First-principles data

r²SCAN run on KCa2InCl6 [R3, no. 146] finished: theoretical energy band gap = 4.1 eV
DFT-LDA run on LaPdGe2Si [I4mm, no. 107], (100) biaxial strain, ε = -2% finished: theoretical energy band gap = 0.0 eV
HSE06+D3(BJ) run on dehydroxylated pyrophyllite (Al2Si4O11), +0.75% [010] uniaxial strain finished: theoretical energy band gap = 6.2 eV
r2SCAN0 run on BaCaBO3F [P-6, no. 174] finished: theoretical energy band gap = 5.9 eV
HSE run on BaAu2AlGe [F222, no. 22] finished: theoretical energy band gap = 0.0 eV
vdW-DF-cx run on Ta2Co [I4/mcm, no. 140], (110) biaxial strain, ε = +2% finished: theoretical energy band gap = 0.0 eV; vs observed: unstrained Ta2Co (C16, I4/mcm): band gap 0 eV (a metal, no gap)
DSH run on ordered CdBr1.5Cl1.5 [C2, no. 5] finished: theoretical energy band gap = 5.7 eV
GW (G₀W₀@HSE06) run on Y2In2GaN5 [R-3m, no. 166] finished: theoretical energy band gap = 2.3 eV
HSE run on GaSb3Se3Te3 [Pm], on the lattice of InSb3Se3Te3 finished: theoretical energy band gap = 0.6 eV
GLLB-SC run on CaMgTe2 [R-3m], -1.2% biaxial strain in the (0001) plane finished: theoretical energy band gap = 3.3 eV
r²SCAN run on V2Sn [I4/mmm, no. 139], at 9 GPa finished: theoretical energy band gap = 0.0 eV
HSE run on Sn4AsI2Br3 [C2/m, no. 12] finished: theoretical energy band gap = 0.8 eV